Calculated properties

## pristine MgO(100), surface Mg atom (bonded to 5 O, and to O of the adsorbate; 0.1 Å above the adsorbate-free surface's top heavy atom; one of 4 alike) beside intact adsorbed Si(OEt)4, coverage 0.71 per nm²
r2SCAN on r2SCAN+rVV10 geometries results
Bader charge of Mg (ground state): 1.68 e
Bader charge of Mg (with the core hole, counting its charge): 2.29 e

## amorphous Al₂O₃ surface at a coverage of 7.2 OH per nm², Mg atom (bonded to 2 C, and to 4 O of the surface) of adsorbed MgCp2 (with a ligand detached from its metal), coverage 0.90 per nm²
r2SCAN on r2SCAN+rVV10 geometries results
remark: one small patch, and a learned potential made the glass; the surface is metastable, as it has a lower form; partly dissociated, with a bond stretched by over 18%; a bond of the surface opens
Bader charge of Mg (ground state): 1.69 e
Bader charge of Mg (with the core hole, counting its charge): 2.14 e
adsorbate's gain of Bader electrons with the core hole (which overstates the charge transfer): 0.20

## tantalum diboride (TaB₂) [P6/mmm], one excess Mg atom, having taken the site of one B, which it pushed off
r²SCAN results
Bader charge of Mg: 1.54 e
magnetic moment of Mg: 0 μB
relaxation volume: 23.6 Å³
shortest Mg-B distance: 2.03 Å
shortest Mg-Ta distance: 2.61 Å